Mg6Zn2Te7Se in Imm2 by optB88-vdW -> effective mass of electrons 0.27 m_e
BiSbP2O8 in Pm by r2SCAN+D4 (remark: doubtful) -> effective mass of electrons 1.12 m_e
TaNb5O15 in P1 by DFT-r2SCAN (remark: doubtful) -> effective mass of electrons 2.11 m_e
GaAl2As2Sb in Cm by DFT-PBE -> effective mass of electrons 0.06 m_e
tetragonal BaSnF4, two-dimensional (2D) nanosheet, 1L by PBE+D3(BJ) (remark: doubtful) -> effective mass of electrons 0.77 m_e
KLaSiCO6 in Pmn2_1 by DFT-PBEsol -> effective mass of electrons 0.60 m_e
Tl2ScAlF8 in I4/mmm by DFT-PBEsol (remark: doubtful) -> effective mass of electrons 0.52 m_e
HfSn2S6 in C2/m, two-dimensional (2D) nanosheet, 1L by PBE+D3(BJ) (remark: doubtful) -> effective mass of electrons 0.59 m_e